DFT results

SnSi5C6 [Cm]
functional: DFT (PBEsol)
average nearest-neighbor distance around C (CN = 4): 1.941 Å